Simulation summary

With r²SCAN+D3(BJ)+SOC, we obtain for trigonal BaCa2Br6(11-20) [P-31m] (11.0 Å thick) (remark: doubtful: it includes the strain energy of another functional's geometry) a surface energy σ of 0.3 J m-2.
With HSE06, we obtain for the (010) surface of Fr2Na3I5 [C2/m] (7.4 Å film) (remark: doubtful: it includes the strain energy of another functional's geometry) a surface energy σ of 0.2 J m-2.